DFT (r2SCAN) gives Mg2Zn2SnSiO8 (space group #12) a mean distance d_avg of the 6 nearest atoms from the Si site of 1.843 angstrom. DFT (PBEsol) gives In3Si2Bi2 (space group #12) a mean distance d_avg of the 6 nearest atoms from the Si site of 2.752 angstrom.